Computed values

According to HSE06, a neutral Nb vacancy (V_Nb) in TiNbZnSn (#47) (calculated in a cell of 32 atoms) has an electronic DOS in a window of about ±0.4 eV centered on the Fermi energy of 0.391 states/eV per atom.
At the rVV10 level, neutral interstitial Hf (Hfᵢ) in Hf₅S₆Se₂Te₂ (#8) (calculated in a cell of 30 atoms) (remark: doubtful: it relaxed to a cell whose proportions differ from the given one's by over 8%) shows an electronic DOS in a window of about ±0.4 eV centered on the Fermi energy of 0.346 states/eV per atom.
According to HSE06, Bi substituting for Au in B11 TiAu (P4/nmm) (25% Bi) has an electronic DOS in a window of about ±0.4 eV centered on the Fermi energy of 0.700 states/eV per atom.
At the HSE06 level, La₂Ir₃PdAl₄ (#115) shows an electronic DOS in a window of about ±0.4 eV centered on the Fermi energy of 0.501 states/eV per atom.
At the optB88-vdW level, a neutral Ge vacancy (V_Ge) in LaRu₂GeN (#63) (calculated in a cell of 30 atoms) shows an electronic DOS in a window of about ±0.4 eV centered on the Fermi energy of 0.624 states/eV per atom.
According to r2SCAN, Al at the Ni position (Al_Ni) in GdNiP (#194) (1-in-12 replacement) has an electronic DOS in a window of about ±0.4 eV centered on the Fermi energy of 0.394 states/eV per atom, a spin polarization around the Fermi energy of 23.45 %, a net spin magnetic moment per cell of 87.2 μ_B and a max. atomic spin moment ms of 7.180 μ_B.
According to PBEsol, a neutral Fe vacancy (V_Fe) in ScFeAl₂ (#123) (calculated in a cell of 32 atoms) has an electronic DOS in a window of about ±0.4 eV centered on the Fermi energy of 0.974 states/eV per atom, a spin polarization around the Fermi energy of 2.99 %, a net spin magnetic moment per cell of 2.975 μ_B and a max. atomic spin moment ms of 0.300 μ_B.
According to LDA, CaCuO₂ (#123) has an electronic DOS in a window of about ±0.4 eV centered on the Fermi energy of 0.182 states/eV per atom.
At the r2SCAN level, a neutral Zn vacancy (site 2 of 3) in Y2AgZn4Al3 (P-4m2) (30-atom cell) shows an electronic DOS in a window of about ±0.4 eV centered on the Fermi energy of 0.423 states/eV per atom.
According to MS-B86bl, a neutral Ta vacancy in Zr3Ta2Ge3 (P63/mcm) (32-atom cell) has an electronic DOS in a window of about ±0.4 eV centered on the Fermi energy of 0.532 states/eV per atom.
According to HSE06, Se at the S position (Se_S) (site 4 of 8) in Ta₂WSnS₈ (#1) (1-in-16 replacement) has an electronic DOS in a window of about ±0.4 eV centered on the Fermi energy of 0.254 states/eV per atom.
At the HSE06 level, Sc₂Zr₂Fe₂Si₃Ge (#8) shows an electronic DOS in a window of about ±0.4 eV centered on the Fermi energy of 0.434 states/eV per atom and a mixing enthalpy with respect to C2/m ScZrFeGe₂ and C2/m ScZrFeSi₂ of 18.11 meV atom⁻¹.
According to HSE06, Cl at the S position (Cl_S) (next to 2 Mo and 1 V) in a sheet of MoVS₄ (1-in-24 replacement) has an electronic DOS in a window of about ±0.4 eV centered on the Fermi energy of 0.239 states/eV per atom.
According to HSE12s, a neutral O vacancy (V_O) in LaTiO₃ (#167) (calculated in a cell of 30 atoms) has an electronic DOS in a window of about ±0.4 eV centered on the Fermi energy of 0.345 states/eV per atom.
At the GAM level, Y₄PtZn₂Al (#166) shows an electronic DOS in a window of about ±0.4 eV centered on the Fermi energy of 0.662 states/eV per atom.
According to r2SCAN, a neutral Mn vacancy (V_Mn) in Mn₆CN₂ (#162) (calculated in a cell of 27 atoms) has an electronic DOS in a window of about ±0.4 eV centered on the Fermi energy of 0.523 states/eV per atom, a spin polarization around the Fermi energy of -12.06 %, a net spin magnetic moment per cell of 43.17 μ_B and a max. atomic spin moment ms of 3.014 μ_B.
According to optB88-vdW, PdPtAs₄ (#14) has an electronic DOS in a window of about ±0.4 eV centered on the Fermi energy of 0.177 states/eV per atom.
According to PBEsol, a neutral Ni vacancy in Mn4Co5Ni (P4/mmm) (40-atom cell) has an electronic DOS in a window of about ±0.4 eV centered on the Fermi energy of 1.188 states/eV per atom, a spin polarization around the Fermi energy of 29.57 %, a net spin magnetic moment per cell of 66.63 μ_B and a max. atomic spin moment ms of 2.769 μ_B.
According to HSE12, neutral Cu on the Al site (Cu_Al) (5-fold site) in La₂CuZn₄Al₃ (#115) (calculated in a cell of 30 atoms) has an electronic DOS in a window of about ±0.4 eV centered on the Fermi energy of 0.391 states/eV per atom.
According to r2SCAN+D3(BJ)-ATM, a neutral Se-on-S antisite (site 3 of 4) in W3VS4Se4 (P3m1) (36-atom cell) has an electronic DOS in a window of about ±0.4 eV centered on the Fermi energy of 0.105 states/eV per atom, a spin polarization around the Fermi energy of -40.61 %, a net spin magnetic moment per cell of 2.845 μ_B and a max. atomic spin moment ms of 0.969 μ_B.
At the OFR2 level, Sb substituting for Te (site 2 of 3) in Hf2NbS3Te3 (P3m1) (1 in 12) shows an electronic DOS in a window of about ±0.4 eV centered on the Fermi energy of 0.442 states/eV per atom.
At the r2SCAN+SOC level, neutral Y on the Pt site (Y_Pt) in YRhPt₂ (#123) (calculated in a cell of 32 atoms) shows an electronic DOS in a window of about ±0.4 eV centered on the Fermi energy of 0.706 states/eV per atom.
According to HSE06, Si at the C position (Si_C) (site 4 of 7) in Hf₄Zr₃C₇ (#8) (1-in-21 replacement) has an electronic DOS in a window of about ±0.4 eV centered on the Fermi energy of 0.124 states/eV per atom.
According to SOGGA, neutral Ir on the W site (Ir_W) (site 3 of 5) in W₅MoIr₅Cu (#6) (calculated in a cell of 24 atoms) has an electronic DOS in a window of about ±0.4 eV centered on the Fermi energy of 0.618 states/eV per atom.
At the PBEsol level, TiNi₂Pd (#123) (remark: doubtful: the average over energy may be far from the value at the Fermi level itself, and can even change the other way) shows an electronic DOS in a window of about ±0.4 eV centered on the Fermi energy of 0.820 states/eV per atom.
At the r2SCAN level, Al substituting for In in PdZnIn4 (P4/mmm) (1 in 16) shows an electronic DOS in a window of about ±0.4 eV centered on the Fermi energy of 0.308 states/eV per atom.
According to r2SCAN, HfZrTi₃N₅ (#107) has an electronic DOS in a window of about ±0.4 eV centered on the Fermi energy of 0.404 states/eV per atom.
According to TM, a neutral Si vacancy (V_Si) (site 1 of 3) in Ca₂TaPt₃Si₄ (#115) (calculated in a cell of 40 atoms) has an electronic DOS in a window of about ±0.4 eV centered on the Fermi energy of 0.432 states/eV per atom.
According to LDA, TiNiCu₄Al₂ (#47) has an electronic DOS in a window of about ±0.4 eV centered on the Fermi energy of 0.587 states/eV per atom.
At the r2SCAN+SOC level, MoRh6Sn (P4/mmm) shows an electronic DOS in a window of about ±0.4 eV centered on the Fermi energy of 0.669 states/eV per atom.
At the HSE06 level, Fe₂PdCo₆ (#12) shows an electronic DOS in a window of about ±0.4 eV centered on the Fermi energy of 0.416 states/eV per atom, a spin polarization around the Fermi energy of -50.30 % and a max. atomic spin moment ms of 3.309 μ_B.
At the HSE06 level, As at the P position (As_P) in ZrFe₄P₂ (#136) (1-in-8 replacement) (remark: doubtful: the cell isn't fully relaxed) shows an electronic DOS in a window of about ±0.4 eV centered on the Fermi energy of 0.320 states/eV per atom, a spin polarization around the Fermi energy of -35.45 %, a net spin magnetic moment per cell of 44.75 μ_B and a max. atomic spin moment ms of 3.026 μ_B.